Computed values

According to r2SCAN meta-GGA, a C dangling bond (backed by three C, a C on a Si site of the top layer) with B in place of the C near the interface of SiO2 on the polar faces of 4H-SiC (model 4) (1.1 Å inside 4H-SiC from interface 1, SiO2/4H-SiC on the (0001) Si face) (remark: one site in one model; shallow levels aren't counted) has a stable charge across the gap of 4H-SiC of 0.00 e.